Simulation summary

tetragonal Sr2GaTaO6 (I4/m) by DFT-r2SCAN -> crystallographic density Dx 7.05 g/cm^3, formation energy with respect to competing phases -36 meV atom⁻¹, cohesive energy 6.17 eV per atom
tetragonal ZrTi2Bi (P4_2/mmc) by DFT-r2SCAN -> crystallographic density Dx 8.07 g/cm^3, formation energy with respect to competing phases 143 meV atom⁻¹, cohesive energy 4.51 eV per atom, N(EF) 1.06 per eV per atom
cubic MgZr3N (Pm-3m) by DFT-r2SCAN -> crystallographic density Dx 5.62 g/cm^3, formation energy with respect to competing phases 34 meV atom⁻¹, cohesive energy 5.52 eV per atom, N(EF) 0.46 per eV per atom
triclinic SrFeSbO5 (P-1) by r2SCAN+U -> crystallographic density Dx 5.27 g/cm^3, formation energy with respect to competing phases 17 meV atom⁻¹
trigonal ZnSnN2 (P3m1) by DFT-r2SCAN -> crystallographic density Dx 7.22 g/cm^3, formation energy with respect to competing phases 134 meV atom⁻¹, cohesive energy 3.51 eV per atom
tetragonal Y5AlTe4 (I4/m) by r2SCAN+rVV10 -> crystallographic density Dx 5.65 g/cm^3, formation energy with respect to competing phases 13 meV atom⁻¹, cohesive energy 4.91 eV per atom, N(EF) 0.36 per eV per atom
Ta3WTe2S6 (Imm2) by rev-vdW-DF2 -> crystallographic density Dx 7.75 g/cm^3, formation energy with respect to competing phases 69 meV atom⁻¹, N(EF) 0.59 per eV per atom
orthorhombic BaAg2Te2 (Pnma) by DFT-r2SCAN -> crystallographic density Dx 6.65 g/cm^3, formation energy with respect to competing phases -20 meV atom⁻¹, cohesive energy 3.39 eV per atom